r²SCAN predicts that Si on Hf's site near the interface of monoclinic HfO2(001) on amorphous SiO2 (3.9 Å into monoclinic HfO$_2$ from interface 1, site bonded to 7 O) (remark: one site in one model; a metastable level in HSE06; includes a wider rearrangement of the stack; the same calculation in HSE06 missed its lab check) has an E$_t$ − E$_V$ (+1/0, m-HfO$_2$) of 0.78 eV.